Calculated properties

Crystal, Symmetry, Theory, "E_inv (r2SCAN, negative for inverted bands) [eV]"
tetragonal CdSnSb₂, "I4̄2d, No. 122", r2SCAN with spin-orbit coupling, -0.26
tetragonal HgSnAs₂, "I4̄2d, No. 122", r2SCAN with spin-orbit coupling, -1.07